Computed values

When C2H7N3O2 in P-1 is calculated with HSE06+D3(BJ) (remark: without LO-TO splitting), the ω_max(Γ) is 3331 cm⁻¹.